Computed values

WTiZrSnS8 (P-1) was studied in PBEsol (remark: without LO-TO splitting), where its top optical phonon equals 357 cm-1.